Simulation summary

Crystal; System; Theory; Remark; Result
RuOF4* + Si* → RuOF3* + SiF* on Ru(0001); -; optB88-vdW//rev-vdW-DF2; this method puts whole depositions too far uphill; ΔE of reaction with adsorbates at infinite separation -1.67 eV
bond-breaking step that turns adsorbed CH3CH(CH3)NCHCHNC(CH3)CH3 into adsorbed CH3CH(CH3)NCHCHNC(CH2)CH3 plus hydrogen adatom on Al/Ni-terminated NiAl(110); -; r²SCAN+rVV10//rev-vdW-DF2; not checked against measurements; ΔE of reaction with adsorbates at infinite separation -0.01 eV
α-cristobalite SiO2(101) with 4.9 single Si-OH groups per nm²; "etch step (*CH2)(*O)2SiF + H(g) → (*O)2SiF• + *CH3 (H• breaking the Si-C back bond, from the C side; CH2 in place of one of the site's O neighbours), 1.63 nm^2 surface supercell"; HSE06-D3(BJ)//r²SCAN+rVV10; "not checked against measurements; the product probably lies well above its usual form"; reaction energy relative to the separated reactants 0.18 eV
NH2/NH-terminated β-Si3N4(0001) (6.0 NH2 nm⁻², 6.0 NH nm⁻²); "reaction N-H* + N-SiHCl2* → (N)2SiHCl* + HCl (later ligand exchange; following N-H* + SiHCl3 → N-SiHCl2* + HCl; the grafted Si is bonded to one NH of the surface), periodic surface cell, 1.50 nm²"; ωB97M-V//r²SCAN+rVV10; not checked against measurements; "E_rxn to fully separated products 1.86 eV; reaction energy to separated products at the most favourable site found 1.02 eV; reaction energy ΔE before by-product desorption, products adsorbed 1.10 eV; E_des of the gaseous product 0.76 eV"
MoO2(C2H4)F(a) → MoO2F(a) + C2H4(a) on the molybdenum (110) surface; -; r²SCAN+rVV10//rev-vdW-DF2; this method puts whole depositions too far uphill; ΔE of reaction with adsorbates at infinite separation -0.20 eV
dissociation of adsorbed CH2NH to adsorbed CH2 and NH on N-terminated ε-TaN(10-11); -; rev-vdW-DF2; not checked against measurements; ΔE of reaction with adsorbates at infinite separation -0.68 eV
cleavage of hydrogen from surface-bound SiHCl2, with SiCl2 and H both staying adsorbed, on CoSi2(111) terminated by silicon; -; RPBE//rev-vdW-DF2; not checked against measurements; ΔE of reaction with adsorbates at infinite separation -0.21 eV
surface decomposition of HCHO* to HCO* + H* on the Si termination of tetragonal-phase WSi2(112); -; rev-vdW-DF2; not checked against measurements; ΔE of reaction with adsorbates at infinite separation 0.17 eV
Si(111), with one H on each top Si atom; etch step (*Si)3SiH + F(g) → (*Si)3Si• + HF(g) (F• taking H), 1.15 nm² cell; HSE06-D3(BJ)//r²SCAN+rVV10 with a CCSD(T) cluster correction; not checked against measurements; "reaction energy from separated reactants to separated products -2.44 eV; energy change on forming the adsorbed products from the separated reactants -2.54 eV; desorption energy of the gas-phase product 0.10 eV"
reaction AlCpI* → Al(Cp)* + I* on Al/Ir-terminated IrAl(110); -; rev-vdW-DF2; this method puts whole depositions too far uphill; ΔE of reaction with adsorbates at infinite separation -0.02 eV
Cu (111), bare; "reaction Hf(NO3)4 → HfN4O12* (with its ring open) at a full inhibitor layer of butanethiol (bound by BuSH → C4H9S* + ½ H2; 6.1 per nm²), less one molecule per cell,, simulation cell cross-section 1.48 nm²"; rev-vdW-DF2//r²SCAN+rVV10; "not checked against measurements; the inhibitors move aside, over an unknown barrier"; ΔE, separated reactants → adsorbed products -0.27 eV
W (110), bare; "reaction [C4H10O3P]H* + Hf(NMe2)4 → [C4H10O3P]Hf(NMe2)3* + HNMe2 (Hf(NMe2)4 = tetrakis(dimethylamido)hafnium) at a full inhibitor layer of butylphosphonic acid (bound by BuPO3H2 → PC4H10O3* + ½ H2; 5.4 per nm²), less one molecule per cell,, simulation cell cross-section 1.48 nm²"; rev-vdW-DF2//r²SCAN+rVV10; "not checked against measurements; a chelated product may be lower; a product has no bond to the surface, and might desorb; other bonds change too; the reference layer relaxed to a lower form"; reaction energy from the separated reactants to the separated products -1.20 eV
bond-breaking step that turns adsorbed CH3CH2CH2CH3 into adsorbed CH3CH2CH2CH2 plus hydrogen adatom on Ni/Si-terminated NiSi(111); -; rev-vdW-DF2; not checked against measurements; ΔE of reaction with adsorbates at infinite separation -0.86 eV
the reaction BBB* → B2* + B* on Ir(211); -; rev-vdW-DF2; not checked against measurements; ΔE of reaction with adsorbates at infinite separation -0.88 eV
the reaction Ni(CH2CHCH)(Cp)* → Ni(Cp)* + CH2CHCH* on Si-terminated NiSi2(111); -; r²SCAN+rVV10//rev-vdW-DF2; this method puts whole depositions too far uphill; ΔE of reaction with adsorbates at infinite separation -0.61 eV
Co/Si-terminated CoSi(100): SiH3OC(CH3)(CHC(CH3)(O))* -> SiH2OC(CH3)(CHC(CH3)(O))* + H*; -; RPBE//rev-vdW-DF2; "not checked against measurements; a lower, chelated state may have been missed"; ΔE of reaction with adsorbates at infinite separation -0.39 eV
TiN(111) capped by 1 ML O in the next-layer N positions, with one in three O bearing H; reaction O-H* + HfCl4 → O-HfCl3* + HCl, simulation cell cross-section 0.93 nm²; rev-vdW-DF2//r²SCAN+rVV10; "not checked against measurements; other bonds change too"; "ΔE, separated reactants → adsorbed products -1.36 eV; reaction energy from the separated reactants to the separated products -1.12 eV; product desorption energy 0.24 eV"
CH3NH2* → CH3* + NH2* on Al/Rh-terminated RhAl(110); -; rev-vdW-DF2; not checked against measurements; ΔE of reaction with adsorbates at infinite separation 0.05 eV
CH3N* → CH3* + N* on Si-terminated HfSi(210) (b < c < a); -; optB88-vdW//rev-vdW-DF2; not checked against measurements; ΔE of reaction with adsorbates at infinite separation 0.27 eV
non-crystalline HfO2 with 6.7 surface OH groups per square nanometer; "reaction [C4H10O3P]H* + Ru(EtCp)2 → [C4H10O3P]Ru(EtCp)* + EtCpH (Ru(EtCp)2 = bis(ethylcyclopentadienyl)ruthenium) at a full inhibitor layer of butylphosphonic acid (bound by BuPO3H2 + OH* → PC4H10O3* + H2O; 3.3 per nm²), simulation cell cross-section 1.19 nm²"; HSE06-D3(BJ)//r²SCAN+rVV10; "not checked against measurements; one patch of a glass that a learned potential made"; "ΔE, separated reactants → adsorbed products 1.17 eV; reaction energy from the separated reactants to the separated products 1.81 eV"
cleavage of hydrogen from surface-bound CHNH2, with CNH2 and H both staying adsorbed, on RuAl(100) terminated by aluminum; -; r²SCAN+rVV10//rev-vdW-DF2; not checked against measurements; ΔE of reaction with adsorbates at infinite separation 0.83 eV
NH3* + O* -> NH2* + OH* step on the Si-terminated C54-TiSi2(111) slab; -; optB88-vdW//rev-vdW-DF2; not checked against measurements; ΔE of reaction with adsorbates at infinite separation 0.25 eV
the reaction RhCl(PF3)2* + BH2* → Rh(PF3)2* + BH2Cl* on Rh(211); -; optB88-vdW//rev-vdW-DF2; "this method puts whole depositions too far uphill; a bond is so stretched that an adsorbate may be little more than its pieces"; ΔE of reaction with adsorbates at infinite separation 0.07 eV
Mo(NH3)F3(ad) → Mo(NH2)(HF)F2(ad) step on the Mo/N termination of β-Mo2N(001); -; RPBE//rev-vdW-DF2; this method puts whole depositions too far uphill; ΔE of reaction with adsorbates at infinite separation 0.97 eV